Relaxed structures from a DFT study of Zn on Ga's site at the Ga core of the 30° Shockley partial in GaP (F-43m)

They can include metastable forms and reference structures, such as a clean host or a free molecule. Learned potentials proposed many of the starting structures, and made any amorphous part.

The defect in the dipole's cell (Ga287P288Zn, charge -1), relaxed in r2SCAN:
576
Lattice="20.6184 -18.908 0.9328 19.5518 18.908 -0.8187 0 0 15.4207" pbc="T T T"
P 12.015 9.046 -0.344
Ga 27.621 9.828 -0.276
P 16.533 5.898 -0.174
Ga 25.44 6.671 -0.197
P 18.739 9.034 -0.156
P 25.41 9.029 -0.201
Ga 14.258 9.825 -0.223
Ga 20.967 9.816 -0.15
P 14.285 12.191 -0.198
P 21.069 2.743 -0.067
Ga 16.598 3.541 -0.11
Ga 23.286 3.529 -0.092
P 23.222 5.888 -0.145
Ga 18.765 6.675 -0.143
P 20.969 12.176 -0.117
Ga 16.527 12.972 -0.126
Ga 23.19 12.96 -0.144
P 23.212 15.319 -0.071
Ga 21.179 0.383 0.045
P 16.592 15.333 -0.042
Ga 18.833 16.136 -0.017
P 12.473 -0.443 0.141
Ga 14.629 0.396 0.053
Ga 25.825 -2.745 0.229
Ga 12.497 -2.81 0.278
P 28.164 -6.673 0.388
P 30.424 -3.451 0.388
Ga 10.319 -6.061 0.451
Ga 30.4 -5.838 0.48
P 10.348 -3.745 0.457
P 8.07 -6.738 0.571
Ga 5.864 -2.789 0.689
Ga 32.691 -2.702 0.827
P 5.908 -0.412 0.824
Ga 3.76 0.428 0.929
P 39.645 -0.405 1.06
Ga 37.441 0.401 1.119
P 32.868 -0.357 1.23
P 4.058 2.774 1.155
Ga 6.326 3.547 1.22
P 6.382 5.907 1.318
Ga 33.164 3.603 1.441
P 33.199 5.952 1.477
Ga 8.634 6.664 1.5
P 9.216 -0.603 1.616
P 10.986 2.697 1.625
P 30.952 2.885 1.609
Ga 28.759 6.728 1.61
P 28.742 9.075 1.631
Ga 10.89 9.859 1.558
Ga 13.213 3.531 1.733
P 13.162 5.893 1.659
P 26.559 5.902 1.723
Ga 15.4 6.679 1.739
P 15.386 9.041 1.717
Ga 24.301 9.811 1.736
P 17.723 2.748 1.841
P 24.405 2.747 1.839
Ga 19.948 3.53 1.849
Ga 26.615 3.538 1.776
P 19.884 5.889 1.792
Ga 22.108 6.671 1.783
P 22.079 9.03 1.773
Ga 17.621 9.822 1.769
P 17.637 12.183 1.804
P 24.295 12.169 1.766
Ga 19.867 12.971 1.822
P 28.887 -0.393 1.882
Ga 24.534 0.387 1.936
P 19.919 15.332 1.903
Ga 22.145 16.133 1.885
P 15.651 -0.401 2.033
P 22.322 -0.403 1.973
Ga 11.307 0.374 1.994
Ga 17.862 0.392 1.991
P 18.013 -16.141 2.12
Ga 20.235 -15.329 2.089
Ga 20.306 -5.904 2.145
P 20.229 -3.539 2.112
Ga 15.783 -2.762 2.132
Ga 22.454 -2.763 2.106
P 20.3 -12.975 2.158
Ga 15.864 -12.18 2.218
Ga 22.533 -12.167 2.184
P 15.862 -9.825 2.25
P 22.548 -9.83 2.193
Ga 18.094 -9.06 2.176
P 18.075 -6.692 2.186
P 24.772 -6.696 2.213
P 13.575 -3.563 2.222
P 26.971 -3.539 2.197
Ga 29.201 -2.713 2.238
Ga 30.939 0.627 2.241
Ga 24.76 -9.068 2.254
Ga 13.618 -5.925 2.262
Ga 27 -5.904 2.287
Ga 9.192 -2.891 2.308
P 29.278 -9.864 2.391
Ga 11.42 -9.077 2.371
P 11.406 -6.726 2.399
P 31.532 -6.668 2.443
Ga 6.958 -5.961 2.512
P 6.976 -3.609 2.562
Ga 7.216 0.392 2.63
Ga 33.783 -5.911 2.652
P 33.839 -3.549 2.735
Ga 36.103 -2.775 2.827
P 2.734 -0.407 2.862
Ga 0.536 0.408 2.918
P 36.339 -0.417 3.028
Ga 34.145 0.364 3.126
P 7.5 2.71 3.134
P 34.249 2.754 3.326
Ga 32.097 6.72 3.424
Ga 9.779 3.446 3.478
Ga 29.885 3.694 3.548
P 9.774 5.836 3.459
P 29.857 6.018 3.539
P 12.015 9.044 3.512
Ga 12.011 6.665 3.561
Ga 14.256 9.829 3.633
Ga 27.633 9.833 3.577
P 14.35 2.742 3.703
P 27.726 2.756 3.696
Ga 16.588 3.53 3.749
P 16.527 5.89 3.682
P 23.229 5.891 3.709
Ga 18.761 6.672 3.713
Ga 25.446 6.681 3.656
P 18.741 9.034 3.698
P 25.416 9.039 3.653
Ga 20.969 9.819 3.705
P 14.278 12.196 3.66
P 20.98 12.181 3.737
Ga 16.52 12.973 3.734
Ga 23.205 12.97 3.71
Ga 27.799 0.371 3.825
P 21.074 2.745 3.786
Ga 23.289 3.53 3.761
P 16.576 15.333 3.823
P 23.258 15.334 3.78
Ga 18.814 16.133 3.843
P 19.001 -0.398 3.913
P 25.603 -0.407 3.902
Ga 14.476 0.39 3.931
Ga 21.209 0.386 3.891
P 21.334 -16.136 4.01
Ga 23.574 -15.339 4.026
Ga 19.116 -2.758 4.026
P 12.232 -0.419 4.039
Ga 16.905 -15.344 4.064
P 16.964 -12.981 4.131
P 23.643 -12.987 4.108
Ga 19.19 -12.188 4.093
P 19.204 -9.829 4.12
Ga 21.448 -9.064 4.106
P 21.408 -6.695 4.1
Ga 16.963 -5.914 4.108
Ga 23.637 -5.918 4.125
P 16.903 -3.551 4.057
P 23.585 -3.554 4.058
Ga 12.443 -2.774 4.137
Ga 25.812 -2.76 4.09
Ga 25.88 -12.197 4.171
P 25.923 -9.832 4.189
Ga 14.758 -9.054 4.184
P 14.741 -6.698 4.175
P 28.17 -6.669 4.241
P 30.44 -3.446 4.238
P 12.543 -9.845 4.269
Ga 28.159 -9.049 4.296
Ga 10.263 -5.904 4.315
Ga 30.408 -5.835 4.333
P 10.223 -3.511 4.327
P 8.062 -6.72 4.426
Ga 5.937 -2.79 4.537
P 6.19 -0.424 4.633
Ga 32.729 -2.733 4.669
Ga 31.009 0.624 4.723
Ga 3.942 0.396 4.752
P 39.581 -0.407 4.932
Ga 37.38 0.402 5.002
P 4.093 2.755 5.003
P 33.06 -0.412 5.074
Ga 6.348 3.532 5.061
P 6.397 5.897 5.163
Ga 33.186 3.61 5.276
P 33.209 5.957 5.333
Ga 8.643 6.662 5.349
P 30.989 2.87 5.425
Ga 10.895 9.862 5.414
P 10.944 2.672 5.505
P 13.15 5.876 5.518
Ga 28.754 6.736 5.49
P 28.74 9.08 5.495
Ga 13.194 3.507 5.598
Ga 26.605 3.541 5.612
P 19.885 5.889 5.646
P 26.554 5.904 5.578
Ga 15.392 6.67 5.594
Ga 22.109 6.669 5.636
P 15.383 9.034 5.57
P 22.077 9.028 5.628
Ga 17.62 9.817 5.623
Ga 24.298 9.807 5.592
P 24.289 12.163 5.626
P 29.064 -0.342 5.727
P 17.727 2.749 5.693
P 24.397 2.745 5.695
Ga 19.951 3.53 5.703
P 17.639 12.179 5.655
Ga 19.87 12.97 5.672
P 19.925 15.331 5.747
Ga 22.152 16.136 5.724
P 15.672 -0.406 5.83
P 22.299 -0.409 5.843
Ga 17.876 0.392 5.813
Ga 24.502 0.384 5.816
Ga 20.226 -15.336 5.947
P 17.999 -16.139 5.979
P 20.293 -12.978 6.019
Ga 22.527 -12.188 6.03
P 18.068 -6.687 6.046
Ga 20.295 -5.912 6.022
P 13.577 -3.568 6.044
P 20.229 -3.549 5.968
P 26.993 -3.521 6.05
Ga 15.783 -2.767 5.972
Ga 22.452 -2.768 5.967
Ga 11.177 0.364 6.044
Ga 15.873 -12.178 6.074
P 15.872 -9.823 6.104
P 22.549 -9.828 6.06
Ga 24.786 -9.052 6.101
Ga 18.099 -9.048 6.053
P 24.783 -6.685 6.073
Ga 13.621 -5.928 6.102
Ga 27.02 -5.89 6.142
Ga 29.23 -2.68 6.086
P 29.286 -9.866 6.246
Ga 11.419 -9.08 6.195
P 11.409 -6.731 6.191
P 31.53 -6.665 6.3
Ga 6.952 -5.973 6.379
Ga 9.16 -2.889 6.376
Ga 33.78 -5.908 6.517
P 6.951 -3.626 6.456
P 33.827 -3.544 6.614
Ga 36.087 -2.763 6.694
P 2.765 -0.403 6.651
Ga 0.562 0.407 6.725
Ga 7.085 0.409 6.685
P 36.27 -0.4 6.926
Ga 34.059 0.422 7.048
P 7.464 2.736 7.012
P 9.158 -0.597 7.063
P 34.237 2.787 7.192
Ga 9.757 3.465 7.348
P 9.768 5.847 7.317
Ga 32.091 6.726 7.278
Ga 29.893 3.591 7.382
P 29.873 5.951 7.385
Ga 12.01 6.668 7.417
P 12.019 9.046 7.367
Ga 27.619 9.828 7.435
P 27.708 2.772 7.541
P 16.533 5.898 7.536
Ga 25.439 6.67 7.514
P 25.409 9.029 7.51
Ga 14.261 9.825 7.487
P 14.286 12.191 7.513
Ga 27.877 0.418 7.619
P 14.373 2.742 7.556
P 21.068 2.741 7.644
Ga 16.597 3.542 7.6
Ga 23.285 3.527 7.618
P 23.221 5.887 7.565
Ga 18.765 6.675 7.567
P 18.739 9.035 7.554
Ga 20.967 9.816 7.56
P 20.969 12.176 7.594
Ga 16.528 12.972 7.585
Ga 23.19 12.959 7.567
P 23.213 15.319 7.639
P 25.664 -0.396 7.729
P 16.593 15.333 7.668
Ga 18.834 16.136 7.694
P 18.964 -0.402 7.774
Ga 14.629 0.395 7.763
Ga 21.179 0.381 7.755
P 21.342 -16.137 7.857
Ga 16.905 -15.341 7.928
Ga 23.582 -15.342 7.866
P 16.885 -3.546 7.914
P 23.595 -3.547 7.913
Ga 19.104 -2.762 7.883
Ga 25.824 -2.751 7.94
P 12.473 -0.443 7.851
P 16.964 -12.979 7.991
P 23.645 -12.984 7.952
Ga 19.189 -12.192 7.958
Ga 25.889 -12.209 8.018
P 19.203 -9.831 7.984
P 25.918 -9.84 8.04
Ga 14.753 -9.051 8.04
Ga 21.436 -9.052 7.984
P 14.726 -6.691 8.033
P 21.415 -6.689 7.964
Ga 16.949 -5.909 7.974
Ga 23.647 -5.91 7.987
Ga 12.496 -2.81 7.988
P 12.528 -9.824 8.123
Ga 28.158 -9.052 8.147
P 28.167 -6.672 8.099
P 30.425 -3.45 8.099
Ga 10.318 -6.061 8.162
Ga 30.405 -5.837 8.191
P 10.347 -3.746 8.167
P 8.07 -6.738 8.281
Ga 5.865 -2.791 8.399
Ga 32.692 -2.701 8.537
P 5.909 -0.414 8.534
Ga 3.761 0.423 8.639
P 39.645 -0.405 8.771
Ga 37.441 0.4 8.829
P 32.869 -0.355 8.939
P 4.061 2.768 8.865
Ga 6.329 3.543 8.929
P 6.387 5.904 9.029
Ga 33.165 3.604 9.152
P 33.202 5.953 9.187
Ga 8.639 6.663 9.21
P 9.216 -0.603 9.326
P 10.987 2.696 9.336
P 30.953 2.886 9.319
Ga 28.758 6.728 9.32
P 28.741 9.075 9.341
Ga 10.895 9.86 9.268
Ga 13.214 3.531 9.444
P 13.162 5.893 9.37
P 26.558 5.9 9.433
Ga 15.4 6.679 9.45
P 15.386 9.041 9.429
Ga 24.3 9.811 9.447
P 24.404 2.745 9.549
Ga 26.614 3.537 9.486
P 19.883 5.889 9.503
Ga 22.108 6.67 9.493
P 22.079 9.03 9.483
Ga 17.622 9.822 9.48
P 17.637 12.184 9.515
P 24.295 12.169 9.476
Ga 19.867 12.971 9.532
P 28.887 -0.392 9.592
Ga 24.533 0.384 9.647
P 17.722 2.748 9.55
Ga 19.947 3.53 9.56
P 19.919 15.332 9.613
Ga 22.145 16.132 9.595
P 15.65 -0.401 9.744
P 22.321 -0.406 9.683
Ga 11.307 0.373 9.705
Ga 17.861 0.392 9.701
P 18.013 -16.14 9.832
Ga 20.237 -15.339 9.801
P 20.232 -3.548 9.819
Ga 15.781 -2.762 9.845
Ga 22.456 -2.766 9.822
P 20.298 -12.981 9.877
Ga 15.867 -12.181 9.934
Ga 22.532 -12.195 9.888
P 22.549 -9.835 9.911
Ga 18.097 -9.049 9.922
P 18.069 -6.688 9.9
P 24.776 -6.693 9.932
Ga 20.297 -5.911 9.891
P 13.574 -3.563 9.933
P 26.971 -3.539 9.909
Ga 29.202 -2.712 9.949
P 15.87 -9.825 9.956
Ga 24.785 -9.058 9.958
Ga 13.617 -5.924 9.975
Ga 27.01 -5.902 10.001
Ga 9.192 -2.891 10.019
Ga 30.94 0.627 9.951
P 29.284 -9.865 10.101
Ga 11.418 -9.077 10.08
P 11.406 -6.726 10.109
P 31.533 -6.667 10.154
Ga 6.958 -5.961 10.222
P 6.976 -3.609 10.273
Ga 7.216 0.392 10.341
Ga 33.784 -5.91 10.363
P 33.839 -3.548 10.446
Ga 36.104 -2.775 10.537
P 2.734 -0.408 10.573
Ga 0.536 0.408 10.629
P 36.34 -0.417 10.739
Ga 34.146 0.364 10.837
P 7.5 2.71 10.846
P 34.25 2.755 11.037
Ga 32.097 6.721 11.135
Ga 9.778 3.446 11.188
P 9.774 5.836 11.171
P 29.857 6.019 11.249
P 12.015 9.044 11.224
Ga 29.885 3.695 11.258
Ga 12.011 6.665 11.272
Ga 14.256 9.829 11.344
Ga 27.632 9.833 11.287
P 14.35 2.742 11.414
P 27.726 2.756 11.406
P 16.527 5.89 11.392
P 23.228 5.891 11.418
Ga 18.761 6.672 11.423
Ga 25.446 6.681 11.366
P 18.741 9.034 11.409
P 25.416 9.039 11.363
Ga 20.969 9.819 11.415
P 14.278 12.196 11.371
P 20.98 12.181 11.448
Ga 16.52 12.973 11.445
Ga 23.205 12.97 11.421
Ga 27.8 0.371 11.536
P 21.074 2.744 11.496
Ga 16.588 3.53 11.459
Ga 23.289 3.53 11.471
P 16.576 15.334 11.534
P 23.258 15.335 11.491
P 19.002 -0.4 11.619
P 25.604 -0.407 11.613
Ga 14.476 0.39 11.642
Ga 21.21 0.386 11.601
Ga 18.814 16.134 11.554
P 21.334 -16.136 11.723
Ga 23.574 -15.339 11.731
Ga 19.117 -2.759 11.738
P 12.232 -0.419 11.75
Ga 16.906 -15.344 11.778
P 16.964 -12.981 11.845
P 23.643 -12.987 11.815
Ga 19.19 -12.188 11.818
P 19.204 -9.829 11.847
P 21.408 -6.695 11.827
Ga 16.963 -5.914 11.836
P 16.903 -3.551 11.767
P 23.585 -3.553 11.772
Ga 12.443 -2.774 11.849
Ga 25.812 -2.76 11.804
Ga 25.88 -12.197 11.878
P 25.923 -9.832 11.896
Ga 14.758 -9.054 11.896
Ga 21.448 -9.064 11.858
P 14.741 -6.698 11.886
Ga 23.637 -5.917 11.85
P 30.44 -3.446 11.949
P 12.543 -9.845 11.976
Ga 28.159 -9.048 12
P 28.17 -6.668 11.954
Ga 10.263 -5.904 12.026
Ga 30.408 -5.835 12.044
P 10.223 -3.511 12.037
P 8.062 -6.72 12.137
Ga 5.937 -2.789 12.248
P 6.188 -0.422 12.344
Ga 32.729 -2.733 12.379
Ga 31.008 0.623 12.433
Ga 3.941 0.401 12.462
P 39.581 -0.406 12.644
Ga 37.38 0.403 12.713
P 4.089 2.761 12.713
P 33.06 -0.413 12.783
Ga 6.345 3.536 12.77
P 6.392 5.9 12.874
Ga 33.185 3.609 12.987
P 33.207 5.956 13.043
P 30.988 2.869 13.135
Ga 8.639 6.664 13.058
Ga 10.89 9.861 13.124
P 10.943 2.673 13.216
P 13.15 5.876 13.229
Ga 28.754 6.736 13.2
P 28.74 9.08 13.204
Ga 13.193 3.507 13.309
Ga 26.606 3.543 13.322
P 26.554 5.905 13.288
Ga 15.392 6.669 13.304
Ga 22.109 6.669 13.346
P 15.382 9.034 13.281
P 22.078 9.028 13.338
Ga 17.62 9.817 13.334
Ga 24.299 9.807 13.302
P 24.29 12.163 13.337
P 29.064 -0.342 13.437
P 17.728 2.748 13.403
P 24.398 2.747 13.405
Ga 19.952 3.53 13.413
P 19.885 5.889 13.356
P 17.639 12.179 13.366
Ga 19.87 12.97 13.383
Ga 22.151 16.138 13.435
P 15.672 -0.406 13.54
Ga 17.877 0.391 13.523
Ga 24.502 0.386 13.527
P 19.925 15.331 13.458
P 22.3 -0.405 13.553
P 17.999 -16.139 13.691
Ga 20.225 -15.327 13.66
P 20.296 -12.973 13.738
Ga 22.528 -12.161 13.734
P 20.227 -3.541 13.675
Ga 15.785 -2.767 13.684
Ga 22.451 -2.764 13.682
Ga 15.87 -12.177 13.79
P 15.865 -9.823 13.811
P 22.545 -9.826 13.778
Ga 18.097 -9.058 13.799
Ga 24.76 -9.061 13.804
P 18.075 -6.691 13.76
P 24.778 -6.688 13.791
Ga 13.622 -5.929 13.815
Ga 20.306 -5.905 13.768
P 13.578 -3.568 13.754
P 26.993 -3.521 13.761
Ga 29.229 -2.681 13.797
Ga 11.177 0.365 13.755
Ga 11.42 -9.08 13.904
P 11.409 -6.731 13.901
Ga 27.01 -5.892 13.854
P 29.279 -9.864 13.956
P 31.529 -6.666 14.011
Ga 6.952 -5.972 14.089
Ga 9.159 -2.888 14.087
Ga 33.778 -5.908 14.228
P 6.951 -3.625 14.167
P 33.826 -3.544 14.325
Ga 36.087 -2.763 14.405
P 2.765 -0.4 14.362
Ga 0.561 0.411 14.436
Ga 7.084 0.411 14.396
P 36.269 -0.401 14.636
P 7.461 2.739 14.723
P 9.157 -0.596 14.773
Ga 34.056 0.42 14.759
P 34.234 2.782 14.903
P 9.765 5.849 15.028
Ga 32.09 6.727 14.989
Ga 9.755 3.467 15.057
Ga 29.894 3.593 15.093
P 29.873 5.951 15.095
Ga 12.007 6.668 15.127
Ga 27.879 0.421 15.329
P 14.373 2.742 15.266
P 27.709 2.775 15.252
P 25.667 -0.39 15.44
P 18.964 -0.399 15.484
P 21.341 -16.135 15.567
Ga 16.9 -15.343 15.639
Ga 23.578 -15.329 15.577
P 16.887 -3.547 15.625
P 23.601 -3.538 15.623
Ga 19.106 -2.759 15.593
P 16.958 -12.988 15.702
P 23.638 -12.975 15.663
Ga 19.174 -12.165 15.669
Ga 25.878 -12.202 15.728
P 19.213 -9.83 15.695
P 25.907 -9.836 15.75
Zn 21.431 -9.047 15.695
P 14.728 -6.692 15.744
P 21.415 -6.697 15.673
Ga 16.954 -5.912 15.684
Ga 23.615 -5.904 15.696
P 12.526 -9.825 15.833
Ga 14.751 -9.053 15.751
Ga 28.144 -9.053 15.856
